Simulation summary

amorphous phase of In-Ga-Zn-O with 3:2:1 cation stoichiometry, Zn atom (bonded to 4 O; 3.98 Å from the defect) at an O vacancy holding two H (charge 0; as two H on metals; the missing O was bonded to 1 In and 2 Ga; nearest metals Ga at 2.1 Å, In at 2.1 Å, Ga at 2.4 Å, Ga at 3.2 Å and In at 3.7 Å)
functional: DFT (r2SCAN)
remark: not checked against measurements; a learned potential made the glass; with the core hole its sign may differ
initial-state Zn 1s binding-energy shift (relative to its element's mean in the defect-free film): 0.21 eV
initial-state Zn 1s binding-energy shift (relative to the same atom without the defect): -0.14 eV